Within AM05, TaRh (No. 123) is found to have an electronic DOS in a window of about ±0.4 eV centered on the Fermi energy of 0.763 states/eV per atom. Y₆In₂GaP₃ (No. 12) was studied in DFT-HSE06, where its electronic DOS in a window of about ±0.4 eV centered on the Fermi energy equals 0.376 states/eV per atom. Within r2SCAN+rVV10, Ca₃YLu₂Ni₆ (No. 65) is found to have an electronic DOS in a window of about ±0.4 eV centered on the Fermi energy of 0.572 states/eV per atom. Within PBEsol+SOC, Zr₂CuPdAl₂ (No. 12) (remark: doubtful: a missing or small moment may come from starting with too little spin, or none) is found to have an electronic DOS in a window of about ±0.4 eV centered on the Fermi energy of 0.997 states/eV per atom and a maximum site-projected spin moment of 0.000 Bohr magnetons. NbSe (P-6m2) was studied in DFT-PBEsol, where its electronic DOS in a window of about ±0.4 eV centered on the Fermi energy equals 0.669 states/eV per atom and its max. Γ phonon freq. (computed cell) equals 273.8 cm^-1. Within MS-PBEl, ScTi₂Co₃ (No. 123) is found to have an electronic DOS in a window of about ±0.4 eV centered on the Fermi energy of 0.931 states/eV per atom. Within DFT-PBEsol, Y₂TiAl₉ (No. 164) is found to have an electronic DOS in a window of about ±0.4 eV centered on the Fermi energy of 0.341 states/eV per atom, a polycrystalline shear modulus in the Voigt-Reuss-Hill approximation of 67.16 GPa, an E_Hill of 161.0 GPa, a max. Γ phonon freq. (computed cell) of 333.6 cm^-1, a ΔE_mix vs. Pm-3m YAl₃ and Pm-3m TiAl₃ of 18.80 meV per atom and a VRH Poisson's ratio of 0.199. Within DFT-r2SCAN, Ga₄Al₂Sb₅As (No. 21) is found to have an electronic DOS in a window of about ±0.4 eV centered on the Fermi energy of 0.360 states/eV per atom and a max. Γ phonon freq. (computed cell) of 266.4 cm^-1. Pd₃PtGe₄ (No. 6) was studied in DFT-r2SCAN, where its electronic DOS in a window of about ±0.4 eV centered on the Fermi energy equals 0.266 states/eV per atom, its max. Γ phonon freq. (computed cell) equals 240.0 cm^-1 and its ΔE_mix vs. Pnma PtGe and Pnma PdGe equals -9.281 meV per atom. Within OFR2, Hf₂Pd₃Ag (No. 99) is found to have an electronic DOS in a window of about ±0.4 eV centered on the Fermi energy of 0.398 states/eV per atom. LaLuZrGa₂ (No. 22) was studied in DFT-PBEsol, where its electronic DOS in a window of about ±0.4 eV centered on the Fermi energy equals 1.057 states/eV per atom, its max. Γ phonon freq. (computed cell) equals 221.0 cm^-1 and its ΔE_mix vs. I4/mmm LaLu₂Ga₂ and I4/mmm LaZr₂Ga₂ equals 38.15 meV per atom. Within DFT-PBEsol, MgInGa₄S₈ (No. 216) (-3% strain applied along the [111] axis) is found to have an electronic DOS in a window of about ±0.4 eV centered on the Fermi energy of 0.177 states/eV per atom, an energy relative to the unstrained structure of 4.766 meV per atom and a uniaxial stress (+ tensile, − compressive) of -2.497 GPa. Si₃Sb₄ (No. 176) was studied in DFT-HSE06 (remark: doubtful), where its electronic DOS in a window of about ±0.4 eV centered on the Fermi energy equals 0.226 states/eV per atom. Within DFT-PBEsol, ZrPd₆Pt₂ (No. 71) is found to have an electronic DOS in a window of about ±0.4 eV centered on the Fermi energy of 0.874 states/eV per atom, a polycrystalline shear modulus in the Voigt-Reuss-Hill approximation of 76.02 GPa, an E_Hill of 204.2 GPa, a max. Γ phonon freq. (computed cell) of 206.8 cm^-1, a ΔE_mix vs. I4/mmm ZrPt₈ and I4/mmm ZrPd₈ of -7.291 meV per atom and a VRH Poisson's ratio of 0.343. AuAgSn₄ (No. 123) was studied in DFT-r2SCAN, where its electronic DOS in a window of about ±0.4 eV centered on the Fermi energy equals 0.441 states/eV per atom and its max. Γ phonon freq. (computed cell) equals 135.9 cm^-1. FrLiCuPo₂ (No. 119) was studied in DFT-HSE06, where its electronic DOS in a window of about ±0.4 eV centered on the Fermi energy equals 0.356 states/eV per atom. Within PBEsol+D3(BJ), Ga₃N₂As (No. 156) (+1% (10-10) biaxial strain) is found to have an electronic DOS in a window of about ±0.4 eV centered on the Fermi energy of 0.112 states/eV per atom. NbAu4 (C2/m) was studied in optB88-vdW, where its electronic DOS in a window of about ±0.4 eV centered on the Fermi energy equals 0.770 states/eV per atom. Within WC, Ir₃NiSi₂ (No. 115) is found to have an electronic DOS in a window of about ±0.4 eV centered on the Fermi energy of 0.623 states/eV per atom. Ta3Ga3B (Imm2) was studied in GAM, where its electronic DOS in a window of about ±0.4 eV centered on the Fermi energy equals 0.354 states/eV per atom. Within DFT (LDA), TaRu (No. 65) is found to have an electronic DOS in a window of about ±0.4 eV centered on the Fermi energy of 0.849 states/eV per atom. V₆GeSn₅ (No. 156) was studied in DFT-PBEsol (remark: doubtful), where its electronic DOS in a window of about ±0.4 eV centered on the Fermi energy equals 0.838 states/eV per atom, its near-E_F spin polarization equals -4.81 % and its maximum site-projected spin moment equals 1.353 Bohr magnetons. Within DFT-PBEsol, BaCaCu4In2 (Pmm2) is found to have an electronic DOS in a window of about ±0.4 eV centered on the Fermi energy of 0.524 states/eV per atom, a polycrystalline shear modulus in the Voigt-Reuss-Hill approximation of 19.61 GPa, an E_Hill of 52.34 GPa, a max. Γ phonon freq. (computed cell) of 216.6 cm^-1, a ΔE_mix vs. Pmma CaCu₂In and Pmma BaCu₂In of 33.97 meV per atom and a VRH Poisson's ratio of 0.335. Within DFT-PBEsol, Zr2Si (I4/mcm) is found to have an electronic DOS in a window of about ±0.4 eV centered on the Fermi energy of 0.586 states/eV per atom and a max. Γ phonon freq. (computed cell) of 339.1 cm^-1. Sc₂SeTe (No. 12) was studied in TM, where its electronic DOS in a window of about ±0.4 eV centered on the Fermi energy equals 0.580 states/eV per atom. Zr₂Ta₂AgAu (No. 99) was studied in rVV10, where its electronic DOS in a window of about ±0.4 eV centered on the Fermi energy equals 0.852 states/eV per atom. RhCuTe4 (P2/m) was studied in DFT-r2SCAN, where its electronic DOS in a window of about ±0.4 eV centered on the Fermi energy equals 0.326 states/eV per atom and its max. Γ phonon freq. (computed cell) equals 224.2 cm^-1. Within rVV10, Nb₈TeS₃ (No. 107) is found to have an electronic DOS in a window of about ±0.4 eV centered on the Fermi energy of 0.662 states/eV per atom, a polycrystalline shear modulus in the Voigt-Reuss-Hill approximation of 39.04 GPa, an E_Hill of 99.30 GPa, a max. Γ phonon freq. (computed cell) of 299.4 cm^-1, a ΔE_mix vs. P4/nmm Nb₂Te and P4/nmm Nb₂S of 1.050 meV per atom and a VRH Poisson's ratio of 0.272. Ti6HfNb2In3 (Cmmm) was studied in r2SCAN+rVV10+SOC, where its electronic DOS in a window of about ±0.4 eV centered on the Fermi energy equals 1.075 states/eV per atom. La₂Rh₄Zn₅In (No. 65) was studied in DFT-PBEsol, where its electronic DOS in a window of about ±0.4 eV centered on the Fermi energy equals 0.578 states/eV per atom, its polycrystalline shear modulus in the Voigt-Reuss-Hill approximation equals 39.77 GPa, its E_Hill equals 107.4 GPa, its max. Γ phonon freq. (computed cell) equals 262.4 cm^-1, its VRH Poisson's ratio equals 0.350 and its v_L (polycrystal) equals 4.421 km s⁻¹. Ca₂MnAg₃Ge₄ (No. 21) was studied in DFT (LDA), where its electronic DOS in a window of about ±0.4 eV centered on the Fermi energy equals 0.377 states/eV per atom, its near-E_F spin polarization equals -0.29 % and its maximum site-projected spin moment equals 3.766 Bohr magnetons. Within PBEsol+SOC, Ni₉Cu₂Ag (No. 12) is found to have an electronic DOS in a window of about ±0.4 eV centered on the Fermi energy of 1.321 states/eV per atom, a maximum site-projected spin moment of 0.643 Bohr magnetons and a maximum on-site orbital magnetic moment (absolute value) of 0.054 Bohr magnetons.